Calculated properties

DFT (r2SCAN) gives Ca2ThSiN4 (I-42d, No. 122) an enthalpy of formation of -1.4 eV atom⁻¹.
DFT (r2SCAN) predicts that Y2Pa2CH3 (P3m1, No. 156) has an enthalpy of formation of -0.5 eV atom⁻¹.